Calculations on ZrSnS4 (P-4m2) (-3% uniaxial strain along [001], other dimensions held) with vdW-DF2 yield a strain energy of 4.400 meV atom⁻¹ and a σ (uniaxial, tension positive) of -1.728 GPa.